Simulation summary

1. HCOO on Ru(10$\bar{1}$5) with 2.4 Me-amd nm⁻² preadsorbed, 1.69 nm² cell, Me-amd: N,N'-dimethylacetamidinate: r2SCAN+rVV10//rev-vdW-DF2 (remark: the same calculation in rev-vdW-DF2 missed its lab check on clean surfaces; the clean surface's cell may differ in width) ΔΔE_ads vs. clean surface (positive = weaker binding) 0.56 eV